| crystal | symmetry | method | result |
|---|---|---|---|
| CdIn2SiAs4 | I-42m | r²SCAN+rVV10 | crystallographic density Dx 5.38 g/cm³; E_hull (compound itself excluded from the hull) 4 meV per atom; atomization energy per atom 3.23 eV atom⁻¹ |
| HgNi4O5 | R-3m | r²SCAN+U | crystallographic density Dx 8.16 g/cm³; E_hull (compound itself excluded from the hull) 22 meV per atom |